Calculated properties

Q: What does r²SCAN+rVV10 give for ordered SnTe0.5Se1.5 (Pm)?
A: The electrons per atom (filled shells, Sn 5s) is 1.3, the band centre from the valence band top (filled shells, Sn 5s) is -7.78 eV, the electrons per atom (filled shells, Sn 5p) is 2.1, the electrons per atom (filled shells, Te 5s) is 1.8, the band centre from the valence band top (filled shells, Te 5s) is -10.62 eV and the electrons per atom (filled shells, Te 5p) is 4.2.